{"compound": "tetragonal LaNiCuSi₂", "space_group": "I-4m2, #119", "method": "r2SCAN", "mean atomic volume [Å³ per atom]": 16.6}